Calculated properties

Within LAK on r2SCAN geometries, an O atom (bonded to 1 In, 1 Ga and 1 Zn; 2.95 Å from the defect) at an O vacancy (charge 0; the missing O was bonded to 1 Ga and 3 Zn; nearest metals Zn at 1.5 Å, Ga at 1.6 Å, Zn at 2.0 Å, Zn at 2.7 Å and Zn at 3.5 Å) in amorphous In-Ga-Zn oxide (In:Ga:Zn = 1:3:6) (remark: such values missed their lab check; a learned potential made the glass) is found to have a quadrupole coupling C_Q of ¹⁷O of 5.11 MHz.